DFT results

LAK + Landauer transport gives the H-doped Σ9 (114)[1-10] symmetric tilt grain boundary in bcc Mo (interstitial site, solute coverage 2.37 atoms/nm²) (remark: the same calculation in r2SCAN missed its lab check on pure metals' clean boundaries; may not be converged) a RA_doped − RA_clean of -0.033 fΩ m², an areal resistance of 0.924 fΩ m², a 1 − T̄ (T̄ = mean electron transmission probability) of 52.2 % and a Landauer conductance per unit area of 0.5656 ×10¹⁵ S/m².
r2SCAN + Landauer transport gives fcc Rh Σ5 (210)[001] symmetric tilt grain boundary with Al segregant (dopant on Rh site, 3.1 dopant atoms/nm²) (remark: this method missed its lab check on pure metals' clean boundaries; may not be converged) a RA_doped − RA_clean of 0.216 fΩ m², an areal resistance of 0.525 fΩ m², a 1 − T̄ (T̄ = mean electron transmission probability) of 55.3 % and a Landauer conductance per unit area of 1.053 ×10¹⁵ S/m².
PBEsol + Landauer transport gives S at the fcc Cu Σ13(431)[-111] STGB (dopant on Cu site, 3.07 dopant atoms/nm²) (remark: the same calculation in r2SCAN missed its lab check on pure metals' clean boundaries; may not be converged) a RA_doped − RA_clean of 0.418 fΩ m², an areal resistance of 0.559 fΩ m², a 1 − T̄ (T̄ = mean electron transmission probability) of 39.3 % and a Landauer conductance per unit area of 0.7028 ×10¹⁵ S/m².
PBEsol + Landauer transport predicts that C at a (10-13)[1-210] STGB in hcp Ru (interstitial site, solute coverage 1.5 atoms/nm²) (remark: the same calculation in r2SCAN missed its lab check on pure metals' clean boundaries; may not be converged) has a RA_doped − RA_clean of 0.006 fΩ m², an areal resistance of 0.326 fΩ m², a 1 − T̄ (T̄ = mean electron transmission probability) of 36.4 % and a Landauer conductance per unit area of 1.115 ×10¹⁵ S/m².
r2SCAN + Landauer transport predicts that Mn at the Σ11 (113)[1-10] symmetric tilt grain boundary in fcc Ir (substituting for Ir, 1.17 solute atoms per nm²) (remark: this method missed its lab check on pure metals' clean boundaries; what a magnetic solute adds depends strongly on the functional; may not be converged) has a RA_doped − RA_clean of 0.053 fΩ m², an areal resistance of 0.337 fΩ m², a 1 − T̄ (T̄ = mean electron transmission probability) of 40.7 % and a Landauer conductance per unit area of 1.207 ×10¹⁵ S/m².
LAK + Landauer transport gives substitutional Ti on Al sites at the Σ3 (111)[1-10] STGB in CsCl-structured NiAl (1.76 solute atoms/nm²) (remark: the same calculation in r2SCAN missed its lab check on pure metals' clean boundaries; may not be converged) a RA_doped − RA_clean of 0.111 fΩ m², an areal resistance of 0.829 fΩ m², a 1 − T̄ (T̄ = mean electron transmission probability) of 47.2 % and a Landauer conductance per unit area of 0.5696 ×10¹⁵ S/m².
PBEsol + Landauer transport predicts that Al substituting for Sc at the Σ5 (210)[001] symmetric tilt grain boundary in L12 Al3Sc (0.89 solute atoms per nm²) (remark: the same calculation in r2SCAN missed its lab check on pure metals' clean boundaries; may not be converged) has a RA_doped − RA_clean of 0.18 fΩ m², an areal resistance of 1.66 fΩ m², a 1 − T̄ (T̄ = mean electron transmission probability) of 48.9 % and a Landauer conductance per unit area of 0.2956 ×10¹⁵ S/m².
LAK + Landauer transport predicts that S at the asymmetric 31° grain boundary (-5 -3 4)/(-3 2 1) in θ-CuAl2 (most stable arrangement found, 3.63 solute atoms per nm²) (remark: the same calculation in r2SCAN missed its lab check on pure metals' clean boundaries; the solute changed the boundary's structure; a lower structure may exist) has a RA_doped − RA_clean of 0.554 fΩ m², an areal resistance of 1.59 fΩ m², an electron reflection coefficient R (mean), (-5 -3 4) side incidence of 60.2 %, an electron reflection coefficient R (mean), (-3 2 1) side incidence of 59.0 % and a Landauer conductance per unit area of 0.3753 ×10¹⁵ S/m².
PBEsol + Landauer transport gives substitutional Cl on Al sites at the Σ3 (111)[1-10] STGB in CsCl-structured RuAl (6.49 solute atoms/nm²) (remark: the same calculation in r2SCAN missed its lab check on pure metals' clean boundaries; the solute changed the boundary's structure; may not be converged) a RA_doped − RA_clean of 0.46 fΩ m², an areal resistance of 1.96 fΩ m², a 1 − T̄ (T̄ = mean electron transmission probability) of 73.1 % and a Landauer conductance per unit area of 0.3726 ×10¹⁵ S/m².
PBEsol + Landauer transport predicts that Cl substituting for Ti at the (113) twin boundary in C54 TiSi2 (1.4 solute atoms per nm², with a the shortest axis and c the longest) (remark: the same calculation in r2SCAN missed its lab check on pure metals' clean boundaries; may not be converged) has a RA_doped − RA_clean of 0.54 fΩ m², an areal resistance of 2.19 fΩ m², a 1 − T̄ (T̄ = mean electron transmission probability) of 56.9 % and a Landauer conductance per unit area of 0.2591 ×10¹⁵ S/m².